First-principles data

According to AM05, YScHf₂Ag₂ [P1̄] (remark: doubtful: it includes the strain energy of another functional's geometry) has a formation energy of -0.12 eV/atom.
At the rSCAN level, LaRhNiGa₂ [I4̄m2] shows a formation energy of -0.71 eV/atom.
According to SevenNet-0 (machine-learned potential), NaPS [P2₁/m] has a formation energy of -0.62 eV/atom.
According to r²SCAN, Ag₂ScAlO₄ [P3̄m1] (superlattice with a 1 + 1 repeat) has a formation energy of -2.31 eV/atom.